DFT results

compound; case; method; remark; isotropic ¹⁹⁷Au hyperfine coupling a [MHz]; axial ¹⁹⁷Au hyperfine coupling b (A∥ = a + 2b) [MHz]
Si; selenium–gold defect pair (Se_Si–Au_Si), charge +1, spin 1, about C3v symmetry, nucleus: Au with 3 Si at 2.40 Å and 1 Se at 2.74 Å, part of the defect and with the most spin; PBEsol on HSE06 geometries; "transition-metal guests' couplings missed their lab check; the ground state is unsure; the orbital term is left out, and may be large"; -20.0; -9.09